1. In2CuV (P4/mmm, tetragonal): PBEsol+SOC density of states within about 0.2 eV of the Fermi level 0.582 states/eV per atom
2. Pb2CdMgO4 (Pmm2, orthorhombic), cell parameters taken from MgCdSn2O4: sX-LDA onset of strong absorption (10 per μm) 1.825 eV, reflectance at 589 nm 26.90 %, refractive index at 589 nm 2.923, extinction coefficient at 589 nm 0.778, refractive index at 193 nm 1.544, extinction coefficient at 193 nm 1.127
3. SnIn4Te4 (Pa-3, cubic): PET-MAD-S 1.6 (machine-learned potential) shear modulus (Hill average) 13.32 GPa, Young's modulus (Hill average) 34.10 GPa, elastic constant C11 39.39 GPa, elastic constant C12 18.99 GPa, elastic constant C44 15.94 GPa, Poisson's ratio (Hill average) 0.280
4. NbHf5C3 (P31m, trigonal): r2SCAN+D3(BJ)+SOC computed band gap 0.00 eV
5. V2CrTe6 (C2/m): vdW-DF density of states within about 0.2 eV of the Fermi level 0.682 states/eV per atom, spin polarisation near the Fermi level 66.73 %, largest spin moment on one atom 2.790 μB
6. BiKSTe (R3m, rhombohedral): DFT-HSE06 computed band gap 2.03 eV
7. Sn3S4Se2, freestanding sheet: PBEsol+D3 hole mass (harmonic mean over directions) 0.403 m_e
8. Pb7Se6Te (C2/m, monoclinic): DFT-r2SCAN (remark: doubtful) mean electron effective mass 0.16 electron masses
9. Ga7PAs6 (R3m, rhombohedral): DFT-PBEsol formation energy -0.32 eV per atom
10. PtCaO3 (P6_3mc, hexagonal): DFT-PBEsol (remark: doubtful: the cell is unstable against strain in DFT) elastic constant C11 75.52 GPa, elastic constant C12 15.47 GPa, elastic constant C13 11.87 GPa, elastic constant C33 272.8 GPa, elastic constant C44 -35.47 GPa
11. Cs2Ca2AsSb (P4mm): DFT-r2SCAN computed band gap 2.04 eV
12. Hf4TiSSe9 (P3m1): r2SCAN+rVV10 formation energy -1.51 eV per atom
13. Sn3GeSi8 (Cm), -2.25% uniaxial strain along [001], other dimensions held: PET-OMat-S (machine-learned potential) energy relative to the unstrained cell 3.822 meV/atom, uniaxial stress, positive in tension -2.129 GPa
14. C16H4F6P2Te2 (P-1, triclinic): r2SCAN+D3(BJ) formation energy -0.27 eV per atom
15. Zn4SSePo2 (I-42m, tetragonal), +3% strain applied along the [110] axis: DFT-HSE06 volume 26.7 Å³ per atom
16. Zr2FeSi2 (C2/m): PET-OMat-S (machine-learned potential) lowest optical phonon at the zone centre (negative if imaginary) 127.2 cm⁻¹